crystal, system, functional, remark, switching barrier (from the polar form) [meV per 5-atom cell]
"single-layer AlGaS2Se with the α-In2Se3 structure, layer sequence S–Al–Se–Ga–S from the bottom", "fixed-lattice uniform reversal, polar form with bottom tetrahedral metal", HSE06 on r²SCAN+rVV10 geometries, not checked against measurements; not at this method's own saddle, 6.64